Compound & System & Functional & Remark & Desorption energy (E$_{des}$) of the etch product [eV] \\
\hline
HfF$_{4}$ in amorphous form & reaction Hf* + 4 F* → Hf vacancy + HfF4(g) at a top Hf atom (originally bonded to 6 F), 1.39 nm² cell & HSE06-D3(BJ)//r²SCAN+rVV10 & not checked against measurements; one site of one small amorphous model & 2.72 \\